First-principles data

| compound | theory | remark | result |
|---|---|---|---|
| amorphous Al55Si45 oxide | r2SCAN+rVV10 | a learned potential made the glass; this method failed its lab check; its conductivities tend to be low | vibrational thermal conductivity at 100 K in the Allen–Feldman model 0.473 W m-1 K-1; vibrational thermal conductivity at 150 K in the Allen–Feldman model 0.694 W m-1 K-1; vibrational thermal conductivity at 200 K in the Allen–Feldman model 0.856 W m-1 K-1; vibrational thermal conductivity at 250 K in the Allen–Feldman model 0.975 W m-1 K-1; vibrational thermal conductivity at 400 K in the Allen–Feldman model 1.18 W m-1 K-1; vibrational thermal conductivity at 500 K in the Allen–Feldman model 1.25 W m-1 K-1 |
| a-(HfO2)0.876(Ta2O5)0.124 | r2SCAN+rVV10 | a learned potential made the glass; this method failed its lab check; its conductivities tend to be low | vibrational thermal conductivity at 600 K in the Allen–Feldman model 0.961 W m-1 K-1 |
| a-Ge27Se50S23 | r2SCAN+rVV10 | a learned potential made the glass; this method failed its lab check; its conductivities tend to be low | vibrational thermal conductivity at 100 K in the Allen–Feldman model 0.125 W m-1 K-1; vibrational thermal conductivity at 150 K in the Allen–Feldman model 0.134 W m-1 K-1; vibrational thermal conductivity at 200 K in the Allen–Feldman model 0.138 W m-1 K-1; vibrational thermal conductivity at 250 K in the Allen–Feldman model 0.141 W m-1 K-1; vibrational thermal conductivity at 400 K in the Allen–Feldman model 0.144 W m-1 K-1; vibrational thermal conductivity at 500 K in the Allen–Feldman model 0.144 W m-1 K-1 |
| a-(Ta2O5)0.242(ZrO2)0.472(HfO2)0.286 | r2SCAN+rVV10 | a learned potential made the glass; this method failed its lab check; its conductivities tend to be low | vibrational thermal conductivity at 100 K in the Allen–Feldman model 0.412 W m-1 K-1; vibrational thermal conductivity at 150 K in the Allen–Feldman model 0.569 W m-1 K-1; vibrational thermal conductivity at 200 K in the Allen–Feldman model 0.687 W m-1 K-1; vibrational thermal conductivity at 250 K in the Allen–Feldman model 0.774 W m-1 K-1; vibrational thermal conductivity at 400 K in the Allen–Feldman model 0.918 W m-1 K-1; vibrational thermal conductivity at 500 K in the Allen–Feldman model 0.964 W m-1 K-1 |
| amorphous Ge29Sb7Te64 | r2SCAN+rVV10 | a learned potential made the glass; this method failed its lab check; its conductivities tend to be low | vibrational thermal conductivity at 600 K in the Allen–Feldman model 0.140 W m-1 K-1 |
| a-(Al2O3)0.75(P2O5)0.25 | r2SCAN+rVV10 | a learned potential made the glass; this method failed its lab check; its conductivities tend to be low | vibrational thermal conductivity at 600 K in the Allen–Feldman model 1.36 W m-1 K-1 |
| a-Ge31Si9Te43S17 | r2SCAN+rVV10 | a learned potential made the glass; this method failed its lab check; its conductivities tend to be low | vibrational thermal conductivity at 600 K in the Allen–Feldman model 0.141 W m-1 K-1 |
| a-(SnO2)0.5(SiO2)0.3(WO3)0.2 | r2SCAN+rVV10 | a learned potential made the glass; this method failed its lab check; its conductivities tend to be low | vibrational thermal conductivity at 100 K in the Allen–Feldman model 0.310 W m-1 K-1; vibrational thermal conductivity at 150 K in the Allen–Feldman model 0.395 W m-1 K-1; vibrational thermal conductivity at 200 K in the Allen–Feldman model 0.449 W m-1 K-1; vibrational thermal conductivity at 250 K in the Allen–Feldman model 0.487 W m-1 K-1; vibrational thermal conductivity at 400 K in the Allen–Feldman model 0.555 W m-1 K-1; vibrational thermal conductivity at 500 K in the Allen–Feldman model 0.578 W m-1 K-1 |